DFT results

Sc2HfC2I [P63/mmc] by r²SCAN -> magnetization M 0.00 Bohr magnetons per atom
Ca12Si3O16(OH)4 [P4_2/n] by GGA-PBEsol -> magnetization M 0.00 Bohr magnetons per atom
Na3Li(SO4)2 [P-1] by r2SCAN+rVV10 -> magnetization M 0.00 Bohr magnetons per atom
Ta12W4InSe7 [P4mm] by r2SCAN+rVV10 -> magnetization M 0.00 Bohr magnetons per atom